{"compound": "SiO2-covered Si(110)", "system": "Si atom (bonded to 4 Si at 2.34 to 2.35 Å; 2.6 Å from the defect's centre; 8.7 Å into the Si from the interface) at interstitial H (charge -1; 8.4 Å into the Si from the interface) in a stack", "method": "r²SCAN ΔSCF on HSE06 geometries", "remark": "atoms' shifts narrowly missed their lab check; one small model of the interface; the frozen core made Si's shifts 12% too large in test molecules", "defect-induced shift in the Si 2p binding energy of the same atom [eV]": -0.54}
{"compound": "SiO2/4H-SiC(1-100) interface", "system": "Si atom (bonded to 3 C at 1.87 to 1.93 Å and 1 Si at 2.51 Å; 1.9 Å from the defect's centre; 5.4 Å into the 4H-SiC from the interface) at a C vacancy (charge -2; 5.6 Å into the 4H-SiC from the interface) in a stack", "method": "r²SCAN ΔSCF on HSE06 geometries", "remark": "atoms' shifts narrowly missed their lab check; one small model of the interface; the frozen core made Si's shifts 12% too large in test molecules", "defect-induced shift in the Si 2p binding energy of the same atom [eV]": -1.91}